Computed values

Q: What does DFT (r2SCAN) give for the (10-11) surface of ZrRu2 (space group P63/mmc)?
A: The work function is 3.70 eV.